Calculated properties

Compound, Symmetry, Theory, C44 [GPa], Poisson's ratio (Voigt–Reuss–Hill average), Longitudinal wave speed cL in a polycrystal [km/s], Transverse acoustic velocity vT in polycrystalline form [km/s], Debye temperature (elastic) [K]
CdCr2TiO6, No. 146, SevenNet-0 (machine-learned potential), 56.11, 0.341, 6.647, 3.269, 490.4